First-principles data

formula	symmetry	case	method	n-type Seebeck coefficient S (CRTA, n = 10²⁰ cm⁻³, T = 300 K) [μV K⁻¹]	Seebeck coefficient at 300 K and a hole concentration of 10²⁰ cm⁻³ in the constant relaxation time approximation [μV K⁻¹]
Rb3K11(Se3)(PO4)4	P1	temperature: 300, doping: 20	a constant relaxation time in r2SCAN	-207	273